DFT results

r2SCAN+rVV10 run on monoclinic Cs8In2O7 [P2_1/c] finished: hole effective mass at 2° from the a axis = 7.4 m_0, hole mass mh (⊥ to that direction) = 11 m_0
r2SCAN run on rhombohedral Sr4MgGa2 [R-3m] finished: DOS(EF) = 0.68 per eV per atom
r2SCAN run on monoclinic KLa2RuO6 [P2_1/c] finished: avg. Bader charge (K) = 0.81 e, avg. Bader charge (La) = 2.16 e, avg. Bader charge (Ru) = 2.12 e, avg. Bader charge (O) = -1.21 e
r2SCAN run on type III KGdP4O12 finished: C46 = -3.6 GPa
r2SCAN run on tetragonal Ta5NbSn2 [P-4m2] finished: Bader volume averaged over Ta sites = 17.8 Å³, Bader volume averaged over Nb sites = 16.7 Å³, Bader volume averaged over Sn sites = 21.4 Å³
r2SCAN run on cubic NiPdAuIn [F-43m] finished: reflectance at 450 nm = 53 %, reflectance at 550 nm = 58 %, reflectance at 633 nm = 60 %, reflectance at 650 nm = 60 %
r2SCAN with spin–orbit coupling run on orthorhombic Na2CdF4 [Pbam] finished: VB spin splitting = 0.00 meV, linear-in-k valence-band spin-splitting parameter = 0.00 eV Å, conduction-electron spin splitting = 0.00 meV, spin-splitting coefficient α for conduction electrons = 0.00 eV Å
r2SCAN run on Ti2Ta2Pt [I4/mmm] finished: ε2 at 3 eV excluding the intraband (Drude) term = 12, ε2 at 5 eV excluding the intraband (Drude) term = 13
r2SCAN+rVV10 run on monoclinic HgPdS2 [C2/c] finished: 5d-projected electron count per Hg site in the occupied bands = 9.9, normalized first moment of the occupied Hg 5d projected density of states about the VBM = -6.57 eV, 4d-projected electron count per Pd site in the occupied bands = 8.9, normalized first moment of the occupied Pd 4d projected density of states about the VBM = -2.17 eV, 3p-projected electron count per S site in the occupied bands = 4.6, normalized first moment of the occupied S 3p projected density of states about the VBM = -2.70 eV
r2SCAN run on trigonal LaYGa2Al2 [P-3m1] finished: ε2 at 0.5 eV excluding the intraband (Drude) term = 14, ε2 at 0.75 eV excluding the intraband (Drude) term = 8.8, ε2 at 1 eV excluding the intraband (Drude) term = 13, ε2 at 1.25 eV excluding the intraband (Drude) term = 21, ε2 at 1.5 eV excluding the intraband (Drude) term = 25, ε2 at 2 eV excluding the intraband (Drude) term = 11
r2SCAN+rVV10 run on monoclinic CaY2Te4 [P2/m] finished: bulk modulus K = 37 GPa
r2SCAN+U run on MgNiFe4O8 [C2/m] finished: magnitude of the Ni quadrupole coupling constant = 7.15 MHz, highest Ni NQR frequency = 3.58 MHz
r2SCAN run on tetragonal Ag5Zn2Sn [I4/mmm] finished: N(EF) including spin-orbit coupling = 0.25 per eV per atom
r2SCAN run on WMnP2 [P63/mmc] finished: nearest-neighbour Mn–P distance = 2.38 Å, nearest-neighbour W–P distance = 2.46 Å
r2SCAN+rVV10 run on rhombohedral MgWO3(TeO3) [R3] finished: density of states effective mass for electrons = 0.91 m_0, NC (300 K) = 2.2e+19 cm^-3, E_CB2 − E_CB1 = 0.58 eV, mh = 3.6 m_0, valence-band density-of-states effective mass = 10 m_0, NV (300 K) = 8.1e+20 cm^-3
r2SCAN run on monoclinic Ba8Ge2P [C2/m] finished: 5p-projected electron count per Ba site in the occupied bands = 6.0, centroid of the occupied Ba 5p PDOS (EF = 0) = -14.45 eV, 4s-projected electron count per Ge site in the occupied bands = 1.8, centroid of the occupied Ge 4s PDOS (EF = 0) = -7.37 eV, 4p-projected electron count per Ge site in the occupied bands = 4.3, centroid of the occupied Ge 4p PDOS (EF = 0) = -1.20 eV
r2SCAN+rVV10 run on monoclinic La6PtSe5 [C2/m] finished: ε2 at 3 eV excluding the intraband (Drude) term = 3.5, ε2 at 5 eV excluding the intraband (Drude) term = 8.8
r2SCAN run on Ba3Zn4Ga2 [C2/m] finished: volume = 28.6 Å³ per atom
r2SCAN run on cubic Cs2SrIrO6 [Fm-3m] finished: ΔHf = -1.53 eV atom⁻¹
r2SCAN+U shifted to the HSE06 gap run on monoclinic AmTiSiO5 [Cc] finished: static refractive index n(0) = 2.61, optical dielectric constant = 6.80, 589 nm refractive index = 1.76, zero-frequency electronic birefringence Δn(0) = 1.008, 589 nm birefringence = 1.079, energy at which direct absorption first reaches 1 per micrometre = 1.10 eV
r2SCAN run on tetragonal ThSnN [P4/nmm] finished: ΔHf = -1.36 eV atom⁻¹
r2SCAN run on tetragonal Sc2HfP2 [P4/mbm] finished: Sc spin moment magnitude (with SOC) = 0.16 Bohr magnetons
r2SCAN run on orthorhombic CaAgAuAl2 [Imm2] finished: ΔHf = -0.42 eV atom⁻¹
r2SCAN run on Zr3AlC2 MAX phase finished: real part of the dielectric function at 633 nm = 5.0, dielectric loss factor ε″ at 633 nm wavelength = 16